In experiments on LiHoF4 (scheelite, I41/a), the density is 5.72 g/cm³. With r2SCAN+rVV10, we obtain for LiHoF4 in Pmma a density of 5.95 g/cm³.
Calculations on Hf5Nb2Te4 in I4mm with r2SCAN+rVV10 yield a density of 10.05 g/cm³, an energy above competing phases of 26 meV/atom, a cohesive energy of 5.79 eV/atom and a states at Fermi level of 0.77 per eV per atom.
Calculations on C4H2S4 in P1 with HSE06 yield a computed band gap of 0.90 eV.
With PBEsol, we obtain for CsCu2VSe4 in Ama2 a volume of 25.6 Å³ per atom.
With r2SCAN+U, we obtain for Cs3MnCl5 in I4/mcm (remark: the magnetic order is undecided) a largest atomic moment of 4.31 μB, a magnetisation of 0.18 T and a lead of parallel spins over the best other order of 0.0 meV per magnetic atom.
With r2SCAN, we obtain for VIr3 in Pm-3m a net magnetic moment of 0.00 μB per atom.
Calculations on FePdF5 in C2/c with HSE06 yield a computed band gap of 3.41 eV.
With r2SCAN+rVV10, we obtain for Rb4MnTeCl4 in Cm a density of 3.29 g/cm³ and a cohesive energy of 3.35 eV/atom.